DFT-r2SCAN run on W2Co3Pt4 (space group C2/m) finished: elastic stiffness constant C44 = 156 GPa, elastic stiffness constant C55 = 107 GPa, elastic stiffness constant C66 = 171 GPa, elastic stiffness constant C15 = 7.6 GPa, elastic stiffness constant C25 = 10.4 GPa, elastic stiffness constant C35 = -42.7 GPa
r²SCAN+rVV10 run on Nd5Bi3 (space group P6_3/mcm) finished: elastic stiffness constant C11 = 111 GPa, elastic stiffness constant C12 = 51.0 GPa, elastic stiffness constant C13 = 31.4 GPa, elastic stiffness constant C33 = 103 GPa, elastic stiffness constant C44 = 31.5 GPa
r²SCAN+rVV10 run on C2H8B2F6LiNO (space group Cmcm) finished: elastic stiffness constant C11 = 32.6 GPa, elastic stiffness constant C12 = 17.3 GPa, elastic stiffness constant C13 = 10.0 GPa, elastic stiffness constant C22 = 27.8 GPa, elastic stiffness constant C23 = 7.8 GPa, elastic stiffness constant C33 = 37.6 GPa
DFT-r2SCAN run on MnCu4Au5 (space group P4/mmm) finished: elastic stiffness constant C11 = 147 GPa, elastic stiffness constant C12 = 147 GPa, elastic stiffness constant C13 = 146 GPa, elastic stiffness constant C33 = 163 GPa, elastic stiffness constant C44 = 67.2 GPa, elastic stiffness constant C66 = 79.1 GPa
r²SCAN+rVV10 run on C10H9BrO5 (space group P-1) finished: elastic stiffness constant C24 = 1.3 GPa, elastic stiffness constant C25 = -0.8 GPa, elastic stiffness constant C26 = -1.7 GPa, elastic stiffness constant C34 = 1.9 GPa, elastic stiffness constant C35 = -6.4 GPa, elastic stiffness constant C36 = 3.2 GPa
r²SCAN+rVV10 run on SrCaS2 (space group R-3m) finished: elastic stiffness constant C11 = 107 GPa, elastic stiffness constant C12 = 29.8 GPa, elastic stiffness constant C13 = 37.7 GPa, elastic stiffness constant C33 = 101 GPa, elastic stiffness constant C44 = 48.0 GPa, elastic stiffness constant C14 = 11.5 GPa
DFT-r2SCAN run on SrIr2Ga3 (space group Cmcm) finished: elastic stiffness constant C11 = 130 GPa, elastic stiffness constant C12 = 89.8 GPa, elastic stiffness constant C13 = 55.1 GPa, elastic stiffness constant C22 = 183 GPa, elastic stiffness constant C23 = 90.3 GPa, elastic stiffness constant C33 = 269 GPa
DFT-r2SCAN run on RhVO4 (rhodium vanadate) (space group Cmcm) finished: elastic stiffness constant C44 = 77.7 GPa, elastic stiffness constant C55 = 57.6 GPa, elastic stiffness constant C66 = 45.9 GPa
DFT-r2SCAN run on Ag3SF (space group C2/m) finished: elastic stiffness constant C44 = 7.9 GPa, elastic stiffness constant C55 = 17.5 GPa, elastic stiffness constant C66 = 4.3 GPa, elastic stiffness constant C15 = -18.7 GPa, elastic stiffness constant C25 = -10.7 GPa, elastic stiffness constant C35 = -10.9 GPa
DFT-r2SCAN run on ScTiMo2C3 (space group Cm) finished: elastic stiffness constant C46 = 5.3 GPa
DFT-r2SCAN run on Sr3Al2Ge4 (space group C2/m) finished: elastic stiffness constant C11 = 81.2 GPa, elastic stiffness constant C12 = 33.5 GPa, elastic stiffness constant C13 = 13.9 GPa, elastic stiffness constant C22 = 96.1 GPa, elastic stiffness constant C23 = 34.4 GPa, elastic stiffness constant C33 = 93.2 GPa
DFT-r2SCAN run on Sr2Zn(SeO3)3 (space group P-1) finished: elastic stiffness constant C24 = 6.3 GPa, elastic stiffness constant C25 = -0.2 GPa, elastic stiffness constant C26 = 3.1 GPa, elastic stiffness constant C34 = 5.4 GPa, elastic stiffness constant C35 = 1.4 GPa, elastic stiffness constant C36 = -4.2 GPa
DFT-r2SCAN run on Mg2Ag4ZnGa2 (space group C2/m) finished: elastic stiffness constant C11 = 112 GPa, elastic stiffness constant C12 = 76.8 GPa, elastic stiffness constant C13 = 48.3 GPa, elastic stiffness constant C22 = 86.3 GPa, elastic stiffness constant C23 = 54.7 GPa, elastic stiffness constant C33 = 150 GPa
DFT-r2SCAN run on TiNb12Al3 (space group Pmmm) finished: elastic stiffness constant C44 = 42.6 GPa, elastic stiffness constant C55 = 43.8 GPa, elastic stiffness constant C66 = 40.2 GPa
DFT-r2SCAN run on Sc8As4Se3 (space group C2/m) finished: elastic stiffness constant C46 = 0.6 GPa
DFT-r2SCAN run on Y3IrPd2In3 (space group P-62m) finished: elastic stiffness constant C11 = 138 GPa, elastic stiffness constant C12 = 86.8 GPa, elastic stiffness constant C13 = 89.4 GPa, elastic stiffness constant C33 = 107 GPa, elastic stiffness constant C44 = 39.8 GPa
DFT-r2SCAN run on Y2MgPtO6 (space group P2_1/c) finished: elastic stiffness constant C46 = -4.2 GPa
DFT-r2SCAN run on SmZnTl (space group P6_3/mmc) finished: elastic stiffness constant C11 = 148 GPa, elastic stiffness constant C12 = 44.8 GPa, elastic stiffness constant C13 = 40.6 GPa, elastic stiffness constant C33 = 87.1 GPa, elastic stiffness constant C44 = 54.5 GPa
DFT-r2SCAN run on Sc2Mn3Co (space group Cmcm) finished: elastic stiffness constant C44 = 61.1 GPa, elastic stiffness constant C55 = 64.5 GPa, elastic stiffness constant C66 = 54.0 GPa
r²SCAN+rVV10 run on K2TiOSe2 (space group C2/m) (remark: elastically unstable) finished: elastic stiffness constant C11 = 36.9 GPa, elastic stiffness constant C12 = 7.9 GPa, elastic stiffness constant C13 = 16.4 GPa, elastic stiffness constant C22 = 39.3 GPa, elastic stiffness constant C23 = -3.4 GPa, elastic stiffness constant C33 = 24.7 GPa
DFT-r2SCAN run on CuAuF6 (space group R-3) finished: elastic stiffness constant C11 = 48.9 GPa, elastic stiffness constant C12 = -6.4 GPa, elastic stiffness constant C13 = 27.8 GPa, elastic stiffness constant C33 = 80.5 GPa, elastic stiffness constant C44 = 42.4 GPa, elastic stiffness constant C14 = -20.4 GPa
DFT-r2SCAN run on Y2MgZn3 (space group P-3m1) finished: elastic stiffness constant C11 = 118 GPa, elastic stiffness constant C12 = 39.7 GPa, elastic stiffness constant C13 = 34.3 GPa, elastic stiffness constant C33 = 123 GPa, elastic stiffness constant C44 = 33.5 GPa, elastic stiffness constant C14 = 10.2 GPa
DFT-r2SCAN run on Na3VO4·3H2O (space group R3) finished: elastic stiffness constant C11 = 77.4 GPa, elastic stiffness constant C12 = 27.1 GPa, elastic stiffness constant C13 = 30.0 GPa, elastic stiffness constant C33 = 95.8 GPa, elastic stiffness constant C44 = 28.4 GPa, elastic stiffness constant C14 = 1.9 GPa
r²SCAN+U run on BaGd2CoO5 (space group Immm) finished: elastic stiffness constant C11 = 268 GPa, elastic stiffness constant C12 = 58.8 GPa, elastic stiffness constant C13 = 108 GPa, elastic stiffness constant C22 = 262 GPa, elastic stiffness constant C23 = 70.1 GPa, elastic stiffness constant C33 = 235 GPa